Computed values

Crystal, Space group, System, Method, Remark, Surface energy [J/m2]
Ga2BeHf, P4/mmm, (211) face, DFT-r2SCAN, -, 1.63
Sr2BaSbN, P6_3/mmc, (10-11) face, DFT-r2SCAN, -, 0.73
RhPtNaO4, Imma, (110) face, DFT-r2SCAN, -, 1.32
TaCu3Po4, P-43m, (100) surface, DFT-r2SCAN, -, 0.36
AlIrRuTi, F-43m, (111) face, DFT-r2SCAN, may be polar, 3.16
ZrSi (zirconium monosilicide), I4_1/amd, (001) face, DFT-r2SCAN, -, 2.10
Sc4Ba3O9, R-3, (10-17) face, DFT-r2SCAN, -, 1.12
Sc4Ga4Ti8TaNb3Sb4O48, Cm, (111) surface, DFT-r2SCAN, -, 1.40
ordered ZnGe0.5Si0.5Sb2, I-4, (114) face, DFT-r2SCAN, -, 0.60
NOF3 (trifluoramine oxide), R3m, (01-11) face, r²SCAN+rVV10, -, 0.07
SrCsAsSe4, P2_1, (011) face, r²SCAN+rVV10, -, 0.26
ZnZrAs2, P3m1, (01-11) face, DFT-r2SCAN, -, 0.59
BiSn6Ir5, I4mm, (101) face, DFT-r2SCAN, -, 1.10
SnTi2PbO6, R3m, (11-20) face, DFT-r2SCAN, -, 0.71
HfGa4Lu3Cs7O16, P-4, (100) face, DFT-r2SCAN, perhaps lowered by a distortion, 1.37
Be2CoFe, I4/mmm, (114) face, DFT-r2SCAN, perhaps lowered by a distortion, 2.60
Fe4Mn7V5, P-43m, (100) face, DFT-r2SCAN, -, 1.93
Ti2SrO5, Cmmm, (130) face, DFT-r2SCAN, -, 1.02
Fe2CoSe2S, Pmmn, (001) face, DFT-r2SCAN, -, 0.05
Nd3ON2, Immm, (150) face, DFT-r2SCAN, -, 1.17
Sn4ZnTe5, P3m1, (01-13) face, r²SCAN+rVV10, -, 0.38
La2YC2, P-3m1, (0001) surface, DFT-r2SCAN, -, 0.43
AlScZn2O5, P6_3/mmc, (21-30) face, DFT-r2SCAN, -, 1.30
TaAg2NaSeS3, Pmn2_1, (110) face, r²SCAN+rVV10, -, 0.30
HfLa2O2N2, Pbam, (111) face, DFT-r2SCAN, -, 0.76
PtV2Se6, C2/m, (40-1) surface, r²SCAN+rVV10, -, 0.30
Bi2Sr4Te, I-42d, (001) face, r²SCAN+rVV10, may be polar, 0.71
Si3B2C6, R-3c, (10-14) surface, DFT-r2SCAN, -, 2.09
V4Sr2KSi2N11, P4bm, (110) face, DFT-r2SCAN, perhaps lowered by a distortion, 1.45
ScIrB2O6, R-3, (01-12) face, DFT-r2SCAN, -, 1.50
Co7ZnB4, Amm2, (010) surface, DFT-r2SCAN, -, 2.41
ZnMoO4, P2/c, (120) surface, DFT-r2SCAN, -, 0.67